- Na2AuSb in Cmcm, No. 63: r2SCAN+rVV10 and r2SCAN frequency ω of the strongest infrared-active mode 146 cm-1, maximum IR mode intensity 159 km/mol, infrared intensity sum 595 km/mol, maximum polar-mode LO frequency ωLO 211 cm-1
- YAgTeSe in P2_1, No. 4: r2SCAN+rVV10 and r2SCAN frequency ω of the strongest infrared-active mode 147 cm-1, maximum IR mode intensity 230 km/mol, infrared intensity sum 1120 km/mol, maximum polar-mode LO frequency ωLO 218 cm-1
- SrTiSiO5 in C2/c, No. 15: r2SCAN frequency ω of the strongest infrared-active mode 73 cm-1, maximum IR mode intensity 2688 km/mol, infrared intensity sum 11902 km/mol, maximum polar-mode LO frequency ωLO 983 cm-1
- Cs2Tb6N2Te7 in C2/m, No. 12: r2SCAN+rVV10 and r2SCAN frequency ω of the strongest infrared-active mode 307 cm-1, maximum IR mode intensity 2509 km/mol, infrared intensity sum 9061 km/mol, maximum polar-mode LO frequency ωLO 591 cm-1